Simulation summary

| formula | symmetry | functional | remark | result |
|---|---|---|---|---|
| MgCdZn6S8 | P-42m | PBE+D3(BJ) | - | reciprocal of the direction-averaged inverse hole effective mass 0.417 m_e |
| AlGaInP3 | P3m1, #156 | PBEsol | - | reciprocal of the direction-averaged inverse hole effective mass 0.248 m_e; G_Hill 41.63 GPa; E_VRH 106.0 GPa; elastic constant C11 140.6 GPa; elastic constant C12 49.68 GPa |
| ordered AlP0.4As0.6 | R3m, #160 | WC | - | reciprocal of the direction-averaged inverse hole effective mass 0.304 m_e |
| Ag5FBr4 | I4/mmm | GFN1-xTB (tight binding) | doubtful | reciprocal of the direction-averaged inverse hole effective mass 1.976 m_e |